Within RPBE//rev-vdW-DF2, the decomposition of surface-bound CO₂ to surface-bound CO and O on Ir(211) already carrying 9.1 O adatoms per nm² (cell cross-section 1.09 nm^2) (remark: the layer has a lower arrangement that the search missed; the layer rearranges into a higher form than its reference, and a lower one may exist; the search may have missed a lower arrangement of the layer) is found to have a TS energy vs. gas-phase reactant of 2.25 eV.
the reaction Mo(CH2CHCH2)Cp(CO)2* → Mo(cyclo[CCHCHCHCH])(CH2CHCH2)(CO)2* + H* on Mo(321) precovered with 1.8 (Cp) per nm² (cell cross-section 1.67 nm^2) was studied in r²SCAN+rVV10//rev-vdW-DF2 (remark: the same calculation in rev-vdW-DF2 missed its lab check on clean surfaces' barriers), where its TS energy vs. gas-phase reactant equals -4.89 eV.
the reaction Ru(EtCp)(dmpd)* → Ru(dmpd)* + (EtCp)* on Ru(10-15) precovered with 5.9 O per nm² (1.69 nm² cell, dmpd: 2,4-dimethylpentadienyl) was studied in r²SCAN+rVV10//rev-vdW-DF2 (remark: the same calculation in rev-vdW-DF2 missed its lab check on clean surfaces' barriers; the barrier may be far too high, as the path may not begin at the reactant's lowest pose; the layer rearranges into a higher form than its reference, and a lower one may exist; the search may have missed a lower arrangement of the layer), where its TS energy vs. gas-phase reactant equals -0.85 eV.
the reaction AlH2(EtCp)* → AlH(EtCp)* + H* on Al-terminated NiAl(100) was studied in rev-vdW-DF2 (remark: this method missed its lab check), where its TS energy vs. gas-phase reactant equals -2.83 eV.
Within rev-vdW-DF2, the reaction Rh(EtCp)(chd)* → Rh(cyclo[C(CHCH3)CHCHCHCH])(chd)* + H* on Rh(211) precovered with 7.9 O per nm² (1.78 nm² cell, chd: 1,3-cyclohexadiene) (remark: this method missed its lab check on clean surfaces' barriers; the layer rearranges into a higher form than its reference, and a lower one may exist) is found to have a TS energy vs. gas-phase reactant of -0.59 eV.
the reaction Cu(hfac)(cod)* → Cu(cyclo[CCH2CH2CHCHCH2CH2CH])(hfac)* + H* on Al-terminated θ-CuAl2(001) (cod: 1,5-cyclooctadiene, hfac: hexafluoroacetylacetonate) was studied in r²SCAN+rVV10//rev-vdW-DF2 (remark: the same calculation in rev-vdW-DF2 missed its lab check; a lower path, on which other bonds change too, may exist; it probably has a faster way to split), where its TS energy vs. gas-phase reactant equals -1.81 eV.
SiHCl₃* → SiHCl₂* + Cl* on the Si-terminated TaSi₂(101̄2) surface with 7.9 CH₃/nm² preadsorbed (cell cross-section 1.53 nm^2) was studied in r²SCAN+rVV10//rev-vdW-DF2 (remark: the same calculation in rev-vdW-DF2 missed its lab check on clean surfaces' barriers; the layer has a lower arrangement that the search missed; the barrier may be too high, as the path starts above the reactants' lowest state; the surface itself rearranges; the layer rearranges into a higher form than its reference, and a lower one may exist; the barrier may be too low, as DFT didn't follow the whole path), where its TS energy vs. gas-phase reactant equals 1.69 eV.
Within RPBE//rev-vdW-DF2, Si₂H₆* → 2 SiH₃* over Si-terminated NbSi₂(101̄2) bearing 7.8 CH₃O per nm² (cell cross-section 1.53 nm^2) (remark: the surface itself rearranges; the barrier may be too low, as DFT didn't follow the whole path) is found to have a TS energy vs. gas-phase reactant of 3.94 eV.